Calculated properties

Crystal; Space group; System; Functional; Result
InVO4 (indium orthovanadate); #63; temperature: 300, grain: 20, mass of: In, mass: 24.3; Boltzmann equation in the hybrid HSE06, with In's mass set to 24.3; mean lattice thermal conductivity in grains of 20 nm at 300 K by the Boltzmann equation in HSE06, with one element's mass changed 5.99 W/(m K)
MgCd3Se4; P-43m; -; HSE; "lattice thermal conductivity along a at 300 K by the Boltzmann equation in HSE06 6.32 W/(m K); lattice thermal conductivity along b at 300 K by the Boltzmann equation in HSE06 6.32 W/(m K); lattice thermal conductivity along c at 300 K by the Boltzmann equation in HSE06 6.32 W/(m K); free path beyond which half of the heat is carried at 300 K by the Boltzmann equation in HSE06 149.4 nm; mean lattice thermal conductivity with one isotope of each element at 300 K by the Boltzmann equation in HSE06 6.43 W/(m K); share of the heat-carrying phonons' scattering that is by four-phonon collisions at 300 K by the Boltzmann equation in HSE06 21.0 %"
Sr3Al2O6; I4/mmm; -; Boltzmann equation in r²SCAN; "share of the lattice thermal conductivity that is tunnelling between modes at 300 K by the Boltzmann equation in r2SCAN 5.47 %; ratio of the best direction's lattice thermal conductivity to the worst's at 300 K by the Boltzmann equation in r2SCAN 1.62; lattice thermal conductivity in its worst direction at 300 K by the Boltzmann equation in r2SCAN 6.32 W/(m K); mean width of the phonons, as a share of their frequency, in r2SCAN at 300 K 1.8 %; mean lattice thermal conductivity at 300 K by the Boltzmann equation in r2SCAN 8.93 W/(m K)"
Fe4GaAl3; #139; -; r²SCAN; volume 12.8 Å³/atom
Bi2SbTe3; #164; -; r²SCAN+D4; formation energy -0.22 eV/atom
KSbP2S6; #4; -; r²SCAN+rVV10; magnetic moment 0.00 μB/atom
La2PSe; #166; -; r²SCAN; "least plasma energy over polarisations 3.71 eV; ratio of the second-greatest to the greatest of the three principal plasma energies 1; share of sunlight that a flat surface absorbs 60 %; transmittance of daylight through a film 10 nm thick 74 %; plasmonic quality −ε1/ε2 at 633 nm 0.00; reflectance at 633 nm 14 %"
TiW3; #71; (011)-oriented surface; r²SCAN; surface energy 3.33 J/m2